DFT results

We ran DFT (r2SCAN) on an O atom (bonded to 1 In, 1 Ga and 1 Zn; 3.04 Å from the defect) at an O vacancy holding one H (charge -1; as H on metal; the missing O was bonded to 2 In, 1 Ga and 1 Zn; nearest metals In at 1.6 Å, In at 2.0 Å, Zn at 2.2 Å, Ga at 3.3 Å and Ga at 3.4 Å) in amorphous InGaZnO4 (remark: not checked against measurements; a learned potential made the glass; metals trap two of the electrons, and in HSE06 such forms are almost never as stable as charge +1; without the cell's charged background, about 0.2 eV higher per unit of positive charge; with the core hole its sign may differ) and found that its initial-state O 1s core-level binding energy shift relative to the O average in the defect-free film is 0.22 eV and its O 1s binding energy shift in the initial-state approximation, relative to the same atom without the defect is 0.15 eV.